Simulation summary

The complex formed by Mg-site Sc and Mg-site B (Sc_Mg–B_Mg) in MgO (most stable geometry for each charge state) was studied in HSE06 (remark: not checked against measurements), where its (1+/0) CTL above the VBM equals 5.77 eV, its shift per unit pressure of the (+1/0) defect level measured from the valence band edge, E_T − E_V equals 32 meV/GPa and its d[E_C − ε(+1/0)]/dP equals 32 meV/GPa.
An added Sb atom (bonded to 3 N at 2.11 to 2.43 Å and 1 Si at 2.62 Å; 6.5 Å into the amorphous Si3N4 from the interface) at a Si dangling bond (backed by three N) with Sb in place of the Si (charge -2; 6.5 Å into the amorphous Si3N4 from the interface) in a stack of Si3N4 with an overlayer of SiO2 was studied in PBEsol ΔSCF on HSE06 geometries (remark: atoms' shifts narrowly missed their lab check; one small model of the interface; the defect has rebonded away from its first site), where its Sb 3d BE shift with respect to SbH3 vapour (energy zero: a-Si3N4 valence band maximum for the solid, vacuum level for the vapour) equals -8.65 eV.
Within r²SCAN ΔSCF on HSE06 geometries, an O atom (bonded to 3 Zr at 2.05 to 2.11 Å; 3.4 Å from the defect's centre; 4.9 Å into the amorphous ZrO2 from the interface) at interstitial H (charge +1; 4.1 Å into the amorphous ZrO2 from the interface) in a stack of ZrO2 on Al2O3 (both amorphous) (remark: atoms' shifts narrowly missed their lab check; one small model of the interface) is found to have an O 1s CLS vs. mean BE inside defect-free a-ZrO2 of 0.26 eV.
An In atom (bonded to 5 O and 1 H; to 5 O without the defect; 2.40 Å from the defect) at an O vacancy holding one H (charge +1; as H on metal; the missing O was bonded to 4 In; nearest metals In at 2.1 Å, In at 2.2 Å, In at 2.2 Å, In at 2.4 Å and In at 3.8 Å) in amorphous In-Zn mixed oxide with a molar In-to-Zn ratio of 5:1 was studied in r²SCAN (remark: such values missed their lab check, which had only other elements; a learned potential made the glass; includes a lasting rearrangement of the glass), where its C_Q(¹¹⁵In) equals 368 MHz and its electric-field-gradient (EFG) asymmetry η equals 0.87.
Within TASK, missing O atom near the interface of amorphous Y2O3 with amorphous SiO2 (interface 1, depth 3.0 Å into a-SiO2, 2 silicon neighbors) (remark: one site in one model; a nearby site is lower; a lower state of another sort isn't counted; includes a wider rearrangement of the stack; not converged with the cell's size; the same calculation in HSE06 missed its lab check) is found to have an effective Hubbard correlation energy U of the defect at charge +1 of -3.09 eV.
Zn diffusion via vacancies in NTa in P-62m (Ta sublattice, paired with V_Ta, rich limits at the elemental references or the onset of spontaneous vacancy formation, other compounds not considered) was studied in RPBE on r²SCAN geometries (remark: the same calculation in r2SCAN missed its lab check; may not be converged with the cell's size; diffusion in real samples may be far faster), where its activation energy of diffusion with equilibrium vacancies, Ta-rich equals 5.98 eV and its activation energy of diffusion with equilibrium vacancies, N-rich equals 4.02 eV.
Within r²SCAN+rVV10, polar orthorhombic (Pca21) ZrO2 with Si on 3.12% of the cation sites and Sn on 3.12% of the cation sites (stress-free, one quasi-random Zr30SiSnO64 cell) (remark: not checked against measurements) is found to have a cell length a of 5.293 Å, a lattice parameter b of 5.048 Å and a lattice constant c of 5.071 Å.
The complex formed by Cu at an interstitial site and Hf-site Zr (Cu_i–Zr_Hf) in monoclinic HfO2 in P21/c (charge 0, spin 1/2, about C1 symmetry, nucleus: Zr with 7 O at 2.10 to 2.32 Å and 1 Cu at 2.55 Å, part of the defect and with the most spin) was studied in r²SCAN on HSE06 geometries (remark: hardly checked against measurements for such a metal; this charge is never the stable one; the orbital term is left out, and may be large; the isotropic part lacks core polarization; in a test radical the isotropic part was over 25% off the all-electron value), where its axial hyperfine parameter b of ⁹¹Zr (defined by A∥ = a + 2b) equals -12.2 MHz.
Li on Zn's site next to Sn on Ga's site in InGaZnO4 in P2/m (Ga and Zn ordered in rows, charge +1, spin 1/2, about C1 symmetry, nucleus: Zn with 4 O at 1.92 to 1.97 Å, 2.57 Å from the atom with the most spin) was studied in HSE06 (remark: the isotropic part lacks core polarization), where its ⁶⁷Zn A-tensor principal value closest to zero equals -11.5 MHz, its ⁶⁷Zn HFC tensor eigenvalue of intermediate magnitude equals -16.3 MHz and its largest-magnitude principal value of the ⁶⁷Zn hyperfine tensor equals -16.5 MHz.
Within harmonic transition-state theory on rev-vdW-DF2, Zn(C2H5)* + WOF4* → Zn(C2H5)F* + WOF3* on W(110) (remark: this method missed its lab check on barriers; an adsorbate has partly split; a lower path, on which other bonds change too, may exist; only an estimate, as no saddle converged) is found to have a common logarithm of the rate constant of the back reaction in s⁻¹ per site, at 300 °C and unit coverages of -2.4.
Within ωB97M-V/SMD//B3LYP-D4, the second intermediate in the aqueous cleavage of the Si-N bond of Si(NH2)2(OH)-NH2 (a cluster model of silicon nitride) by OH⁻ with N(CH3)4⁺ (3 further explicit waters, etchant at 1 mol/L, its parts already together, associative path; at this point: adduct) is found to have a Si–N(leaving group) Wiberg bond index of 0.32, an IAO charge on the central Si atom of 1.76 e and an IAO charge on the leaving N of -0.77 e.
An O atom (bonded to 3 Ga; 3.57 Å from the defect) at an O vacancy holding one H (charge -1; as H on metal; the missing O was bonded to 3 Ga; nearest metals Ga at 1.9 Å, Ga at 2.0 Å, Ga at 2.2 Å, Ga at 3.0 Å and Ga at 3.2 Å) in non-crystalline Ga2O3 was studied in r²SCAN (remark: such values missed their lab check; a learned potential made the glass; metals trap two of the electrons), where its ¹⁷O quadrupole coupling constant (C_Q) equals 4.75 MHz and its electric-field-gradient (EFG) asymmetry η equals 0.26.
Within rev-vdW-DF2, the band of the symmetric N-C stretch of CH3 bonded to N (3 modes per cell) at the reacting site after the step N-H* + Hf(NMe2)4 → N-Hf(NMe2)3* + HNMe2 on β-Si3N4(0001) with 6.0 NH2/nm² and 6.0 NH/nm² (lateral cell size 1.5 nm²) (remark: such values missed their lab check in r2SCAN+rVV10; the product may have lower forms) is found to have an intensity-weighted centroid of the harmonic frequencies of 947 cm⁻¹.
Within rev-vdW-DF2, the reaction CoCp(CO)2* → Co(cyclo[CCHCHCHCH])(CO)2* + H* on Co/Si-terminated CoSi(100) precovered with 5.1 I per nm² (simulation cell of 1.56 nm² in the surface plane) (remark: this method missed its lab check on clean surfaces' barriers; the barrier may be too high, as the path starts above the reactants' lowest state) is found to have an activation barrier relative to the adsorbed reactant of 0.70 eV, a transition-state level on the energy profile, with the gas-phase reactant as zero of 0.13 eV and a ΔΔE_TS (covered − clean, each vs. gas phase) of 2.23 eV.
Within harmonic transition-state theory on optB88-vdW//rev-vdW-DF2, EtCp* + O* → cyclo[C(CHCH3)CHCHCHCH]* + OH* on Rh(100) (remark: the same calculation in rev-vdW-DF2 missed its lab check on barriers; a lower path, on which other bonds change too, may exist) is found to have a log₁₀(k_1/s⁻¹), forward step, per site with θ = 1 for each adsorbed reactant, T = 200 °C of 4.3, a log₁₀(k_1/s⁻¹), forward step, per site with θ = 1 for each adsorbed reactant, T = 300 °C of 5.6, a log₁₀(k_1/s⁻¹), forward step, per site with θ = 1 for each adsorbed reactant, T = 400 °C of 6.6 and a common logarithm of the rate constant of the back reaction in s⁻¹ per site, at 300 °C and unit coverages of 2.4.
an extra B atom in amorphous Ru50Zr50 (relaxed from the largest voids, mean over sites) was studied in r²SCAN (remark: a learned potential made the glass), where its electrons lost by B at its resting site (Bader analysis) equals -0.97 e, its atoms-in-molecules (AIM) volume of B at its stable site equals 11.5 Å3, its local moment on the B atom at its resting site equals 0 Bohr magnetons and its nearest-neighbor distance of B in the relaxed structure equals 2.10 Å.
the Hf(NH)F4 + H → Hf(NH)F3 + HF reaction with all species adsorbed on Hf/N-terminated HfN(100) was studied in harmonic transition-state theory on RPBE//rev-vdW-DF2 (remark: freeing the products takes more than this barrier; only an estimate, as no saddle converged; a reactant or product has no intact minimum), where its log₁₀(k_1/s⁻¹), forward step, per site with θ = 1 for each adsorbed reactant, T = 200 °C equals -18.9, its log₁₀(k_1/s⁻¹), forward step, per site with θ = 1 for each adsorbed reactant, T = 300 °C equals -13.3 and its log₁₀(k_1/s⁻¹), forward step, per site with θ = 1 for each adsorbed reactant, T = 400 °C equals -9.3.
C at O's lattice site in an m-HfO2(010) stack between TiN(001) electrodes, excess O 7.5 nm⁻² (interface #1, 9.9 Å from the electrode's outermost atomic layer, in the monoclinic phase of HfO2, CN = 3 (Hf), 9.4×10¹³/cm²) was studied in LAK (remark: one site in one model), where its charge state adopted at the electrode's Fermi energy equals -1 e, its Bader electrons gained by the electrode from the defect equals -0.35 and its Bader charge of the C atom equals -1.54 e.
the Ir(100) slab with a single Sc-for-Ir substitution at 3.8 Å depth was studied in r²SCAN+rVV10 on rescaled rev-vdW-DF2 geometries (remark: the same calculation in rev-vdW-DF2 missed its lab check on pure metals; the real surface reconstructs, unlike this one), where its Sc_Ir defect formation energy with chemical potentials from solid Sc and solid Ir equals -2.08 eV.
Within rev-vdW-DF2, the reaction Si3H8* → SiH3SiHSiH3* + H* on Si-terminated Mo3Si(110) precovered with 7.4 Br per nm² (1.35 nm² cell) (remark: the saddle has no imaginary mode on a rigid slab) is found to have a Si-H separation at the saddle point for the dissociating bond of 2.48 Å, a q_Bader(ads) at the TS of -0.37 e and a change in forward activation energy on including zero-point energy of -0.02 eV.
Within rev-vdW-DF2, the HfSi(210) surface reaction SiF2I2* → SiFI2* + F* (Si-terminated slab, cell edges b < c < a) (remark: it probably has a faster way to split) is found to have a Si-F separation at the saddle point for the dissociating bond of 2.74 Å, a magnitude of the TS imaginary frequency with the slab atoms held fixed of 100 cm⁻¹, a q_Bader(ads) at the TS of -1.26 e and a change in forward activation energy on including zero-point energy of -0.04 eV.
Within r²SCAN, an excess Sc atom dissolved in fluorosilicate glass (SiOF) at 7% F (total cell charge +3, mean over cells of the lowest-energy site) (remark: the glass is a bond-switching model) is found to have a Bader charge of Sc of 2.20 e and a total magnetisation of 0.0 Bohr magnetons.
Within binary-encounter-Bethe (BEB) theory on G0W0 levels//ωB97X-D3(BJ), gaseous Mo(NtBu) (name: (tert-butylimido)molybdenum) (remark: not checked against measurements; a ground state's spin is unsure) is found to have an electron-impact ionisation rate coefficient for Maxwellian electrons at kT = 2 eV of 2.8e-15 m³/s, an electron-impact ionisation rate coefficient for Maxwellian electrons at kT = 3 eV of 1.2e-14 m³/s, an electron-impact ionisation rate coefficient for Maxwellian electrons at kT = 5 eV of 4.8e-14 m³/s and an electron-impact ionisation rate coefficient for Maxwellian electrons at kT = 10 eV of 1.9e-13 m³/s.
Within ωB97M-V/SMD//B3LYP-D4, the SiF3-N(SiH3)2 + H3O⁺ acid hydrolysis reaction in water (Si–N cleavage, silicon nitride cluster model) (2 additional explicit water molecules, 1 M etchant, associative mechanism) (remark: this method missed its lab check) is found to have an electronic energy of INT3 (adduct) relative to the separated reactants of -40.1 kJ mol⁻¹, an electronic energy of the fourth saddle point (Si–N dissociation step) relative to the separated-reactant asymptote of -21.3 kJ mol⁻¹ and an E_el(product complex) − E_el(separated reactants) of -59.3 kJ mol⁻¹.
An O atom (neighbours Zn at 1.90 Å (which has 3 O), Zn at 1.91 Å (3 O), Zn at 1.98 Å (5 O), In at 2.23 Å (5 O); 3.08 Å from the defect) at an O vacancy (charge +2; the missing O was bonded to 4 Zn; nearest metals Zn at 2.5 Å, Zn at 2.6 Å, Zn at 2.6 Å, Zn at 2.9 Å and Zn at 3.0 Å) in a-In–Ga–Zn–O with cation ratio In:Ga:Zn = 5:1:6 (broadened by 1 eV, energy scale aligned to the experimental peak of ZnO) was studied in LAK with a full core hole on r²SCAN geometries (remark: such values missed their lab check; a learned potential made the glass), where its O K-edge XANES onset energy at σ = 0.25 Mb equals 531.42 eV, its spectral centroid E_c of the oxygen K-edge absorption in the range 528 to 548 eV equals 538.93 eV, its photon energy of the 1st of 4 absorption maxima at the oxygen K edge equals 532.4 eV, its position of the 2nd of 4 oxygen K-edge absorption peaks equals 536.5 eV, its O K-edge XANES peak position (peak 3 of 4) equals 539.7 eV and its location of the 4th of 4 maxima in the O K-edge absorption cross-section equals 544.5 eV.
the aqueous cleavage of the Si-H bond of Si(SiH3)F2-H (a cluster model of silicon) by F⁻ with NH4⁺ (3 further explicit waters, etchant at 1 mol/L, its parts already together, associative path) was studied in DLPNO-CCSD(T)/CBS//B3LYP-D4 plus ωB97M-V/SMD solvation (remark: this method missed its lab check), where its ΔG‡(25 °C, largest rise from reactants or any earlier minimum, incl. off-path) equals 99.1 kJ mol⁻¹ and its common logarithm of the transition-state theory (TST) rate per bond per second with 1 molar pre-associated etchant at 25 °C equals -4.6.
Within TASK, interstitial H near the interface of pseudomorphic Al0.25Ga0.75As on GaAs(001) (5.7 Å into the GaAs from interface 1, bonded to 1 As + 1 Ga at charge +1, bonded to 1 Ga at charge -1) (remark: one site in one model; shallow levels aren't counted; its depth differs with its charge) is found to have a most stable defect charge state with the Fermi energy at the valence-band maximum of GaAs of 1 e and a favored charge state under n-type-limit conditions, E_F = E_C of GaAs of -1 e.
Within r²SCAN with a full core hole, an O atom (neighbours Ga at 1.82 Å (which has 4 O), Zn at 1.88 Å (4 O), Zn at 1.96 Å (4 O)) in a-In–Ga–Zn–O with cation ratio In:Ga:Zn = 1:1:4 (non-defective cell, melt-quench realization 6, spectrum broadened by 1 eV, photon energies calibrated using the experimental ZnO peak) (remark: not checked against measurements; a learned potential made the glass) is found to have an O K-edge absorption cross section at the 1st of 2 peaks of 0.73 Mb and a maximum cross-section σ_max of O K-edge absorption peak 2 of 2 of 1.25 Mb.
Within harmonic transition-state theory on rev-vdW-DF2, the reaction cyclo[C(CH2CH3)(SiI3)CHCHCHCH]* → cyclo[C(CH2CH3)(SiI2)CHCHCHCH]* + I* on Ni/Si-terminated NiSi(010) (axes b < a < c) (remark: this method missed its lab check on barriers; the surface itself rearranges; further bonds break past the saddle) is found to have a base-10 logarithm of the forward reaction rate constant in s⁻¹ at 200 °C of 8.4, a base-10 logarithm of the forward reaction rate constant in s⁻¹ at 300 °C of 9.4, a base-10 logarithm of the forward reaction rate constant in s⁻¹ at 400 °C of 10.0, a common logarithm of the rate constant of the back reaction in s⁻¹ per site, at 300 °C and unit coverages of -8.7 and a reactive sticking coefficient at 300 °C (log10) of 0.0.
the reaction H2O* → OH* + H* on Mo(110) precovered with 1.7 C6H6 per nm² (1.75 nm² cell) was studied in RPBE//rev-vdW-DF2, where its activation barrier relative to the adsorbed reactant equals 0.59 eV and its activation energy of the reverse reaction from the separately adsorbed products equals 1.63 eV.
Within harmonic transition-state theory on RPBE//rev-vdW-DF2, the reaction Al(CH3CH(CH2)CH3)3Cl* + ZrCp2Cl* → Zr(CH3CH(CH2)CH3)Cp2Cl* + Al(CH3CH(CH2)CH3)2Cl* on Al-terminated D023-ZrAl3(110) (remark: a much lower path may exist; only an estimate, as no saddle converged) is found to have a log₁₀(k_1/s⁻¹), forward step, per site with θ = 1 for each adsorbed reactant, T = 200 °C of -6.4, a log₁₀(k_1/s⁻¹), forward step, per site with θ = 1 for each adsorbed reactant, T = 300 °C of -3.1, a log₁₀(k_1/s⁻¹), forward step, per site with θ = 1 for each adsorbed reactant, T = 400 °C of -0.7 and a common logarithm of the rate constant of the back reaction in s⁻¹ per site, at 300 °C and unit coverages of -0.6.
Within rev-vdW-DF2, the SiH3Br–MoSi2(110) adsorption system (tetragonal substrate, molybdenum/silicon surface termination) is found to have a ZPE change on adsorption of -0.01 eV, a total net Bader charge summed over the adsorbate atoms of -0.51 e, a work-function difference between the surface with and without the adsorbate, one adsorbate per 1.25 nm² of 0.26 eV and a maximum harmonic vibrational wavenumber of the adsorbate of 2127 cm⁻¹.